{"formula": "amorphous In-Zn oxide (In:Zn = 1:3)", "case": "Zn atom (bonded to 4 O; 3.10 Å from the defect) at an O vacancy holding one H (charge -1; as H on metal; the missing O was bonded to 2 In and 2 Zn; nearest metals Zn at 1.8 Å, In at 2.0 Å, In at 2.3 Å, Zn at 2.4 Å and Zn at 3.3 Å)", "xc": "LAK on r2SCAN geometries", "remark": "such values missed their lab check; a learned potential made the glass; it may ionize in a larger cell; metals trap two of the electrons, and in HSE06 such forms are almost never as stable as charge +1", "⁶⁷Zn C_Q [MHz]": 17.8}
{"formula": "amorphous InGaZnO4", "case": "Zn atom (bonded to 5 O at 1.97 to 2.20 Å) (the lower in coupling of 2 such), defect-free, quenched sample 7", "xc": "LAK on r2SCAN geometries", "remark": "such values missed their lab check; a learned potential made the glass", "⁶⁷Zn C_Q [MHz]": 11.7}
{"formula": "amorphous indium gallium zinc oxide with an atomic ratio of In:Ga:Zn = 1:1:4", "case": "Zn atom (bonded to 4 O at 1.89 to 2.15 Å), defect-free, quenched sample 3", "xc": "HSE06 on r2SCAN geometries", "remark": "such values missed their lab check; a learned potential made the glass", "⁶⁷Zn C_Q [MHz]": -26.5}
{"formula": "amorphous In-Ga-Zn oxide (In:Ga:Zn = 3:1:2)", "case": "Zn atom (bonded to 3 O; to 4 O without the defect; 3.76 Å from the defect) at interstitial H (charge -1; as a hydroxyl; nearest metals Ga at 2.3 Å, In at 2.7 Å, In at 2.7 Å, Zn at 3.1 Å and In at 3.2 Å)", "xc": "r2SCAN", "remark": "such values missed their lab check; a learned potential made the glass; metals trap two of the electrons, and in HSE06 such forms are almost never as stable as charge +1; includes a lasting rearrangement of the glass", "⁶⁷Zn C_Q [MHz]": 15.5, "quadrupolar asymmetry": 0.50}
{"formula": "amorphous indium gallium zinc oxide with an atomic ratio of In:Ga:Zn = 1:3:6", "case": "Zn atom (bonded to 5 O; 3.62 Å from the defect) at an O vacancy holding one H (charge +1; as H on metal; the missing O was bonded to 1 Ga and 2 Zn; nearest metals Ga at 1.8 Å, Zn at 1.9 Å, Zn at 2.3 Å, Zn at 2.6 Å and Ga at 3.3 Å)", "xc": "HSE06 on r2SCAN geometries", "remark": "such values missed their lab check; a learned potential made the glass", "⁶⁷Zn C_Q [MHz]": -2.9}
{"formula": "amorphous indium gallium zinc oxide with an atomic ratio of In:Ga:Zn = 2:1:1", "case": "Zn atom (bonded to 4 O; 2.68 Å from the defect) at interstitial H (charge -1; as a hydroxyl; nearest metals Ga at 2.3 Å, Ga at 2.4 Å, Zn at 2.6 Å, Zn at 2.6 Å and Zn at 2.6 Å)", "xc": "r2SCAN", "remark": "such values missed their lab check; a learned potential made the glass; it may ionize in a larger cell; metals trap two of the electrons, and in HSE06 such forms are almost never as stable as charge +1", "⁶⁷Zn C_Q [MHz]": 19.3, "quadrupolar asymmetry": 0.84}
{"formula": "a-GaZnO (Ga:Zn = 1:2)", "case": "Zn atom (with a share of the trapped electrons; neighbours O at 1.94, 1.98 and 2.00 Å; nearest metal Zn at 2.50 Å; 1.76 Å from the defect) at an O vacancy holding one H (charge -1; as H on metal; the missing O was bonded to 4 Zn; nearest metals Zn at 1.6 Å, Zn at 1.8 Å, Zn at 1.9 Å, Zn at 2.1 Å and Zn at 2.9 Å)", "xc": "HSE06 on r2SCAN geometries", "remark": "such values missed their lab check; a learned potential made the glass; it may ionize in a larger cell; metals trap two of the electrons, and in HSE06 such forms are almost never as stable as charge +1", "⁶⁷Zn C_Q [MHz]": 14.0, "quadrupolar asymmetry": 0.49}
{"formula": "a-GaZnO (Ga:Zn = 1:1)", "case": "Zn atom (neighbours O at 1.89, 1.95, 1.95 and 2.11 Å; nearest metal Zn at 2.81 Å; 2.24 Å from the defect) at an O vacancy (charge +2; the missing O was bonded to 1 Ga and 3 Zn; nearest metals Ga at 2.1 Å, Zn at 2.2 Å, Zn at 2.2 Å, Zn at 2.2 Å and Ga at 3.0 Å)", "xc": "LAK on r2SCAN geometries", "remark": "such values missed their lab check; a learned potential made the glass; includes a lasting rearrangement of the glass", "⁶⁷Zn C_Q [MHz]": 28.7, "quadrupolar asymmetry": 0.44}